Simulation summary

LAK on r2SCAN geometries predicts that an O atom (bonded to 1 In and 2 Ga; 3.21 Å from the defect) at interstitial H (charge -1; as H on metal; nearest metals Zn at 1.8 Å, In at 2.0 Å, Ga at 2.8 Å, Ga at 3.1 Å and In at 3.2 Å) in amorphous form of InGaZnO₄ (remark: such values missed their lab check; a learned potential made the glass; usually not the lowest form at this charge) has a ¹⁷O C_Q of 5.07 MHz.